Computed values

According to r²SCAN+rVV10, SeTe$_{3}$ [Im$\bar{3}$m] has an interband ε2 (0.5 eV) of 115, an interband ε2 (0.75 eV) of 37, an interband ε2 (1 eV) of 14, an interband ε2 (1.25 eV) of 7.2, an interband ε2 (1.5 eV) of 4.2 and an interband ε2 (2 eV) of 2.0.

According to r2SCAN, Mg4TaPd15 [P4/mmm] has an interband ε2 (0.5 eV) of 114, an interband ε2 (0.75 eV) of 73, an interband ε2 (1 eV) of 30, an interband ε2 (1.25 eV) of 22, an interband ε2 (1.5 eV) of 23 and an interband ε2 (2 eV) of 25.